HSEsol run on CsPrHgSe3 in Cmcm (remark: 4f moments left out) finished: net magnetization = 0.0 Bohr magnetons per atom
r2SCAN run on RhCd2Pb in Fm-3m, #225 finished: net magnetization = 0.0 Bohr magnetons per atom
r²SCAN+rVV10 run on CaTiN2 in P4/nmm, #129 finished: net magnetization = 0.0 Bohr magnetons per atom
r2SCAN run on Cd11In in Amm2, #38 finished: net magnetization = 0.0 Bohr magnetons per atom
r2SCAN run on Ba2La2ZnW2O12 in R-3, #148 finished: net magnetization = 0.0 Bohr magnetons per atom
r2SCAN run on bct Fe3B finished: net magnetization = 1.8 Bohr magnetons per atom
LDA run on MnP-type CrP finished: net magnetization = 0.0 Bohr magnetons per atom
HSE06 run on Mg4HgS5 in Cmc21 finished: net magnetization = 0.0 Bohr magnetons per atom